| Crystal | Space group | System | Theory | Result |
|---|---|---|---|---|
| langasite-type Ca$_3$Ga$_3$NbSi$_2$O$_{14}$ | - | - | r2SCAN meta-GGA | cell volume per atom 12.3 Å³/atom |
| NiTeO$_4$ | Imma, #74 | at 300 K | r²SCAN+U | median v$_g$ of heat-carrying phonons along the κ$_{max}$ direction 3.7 km s⁻¹; median lifetime of heat-carrying phonons along the direction of highest thermal conductivity 17 ps |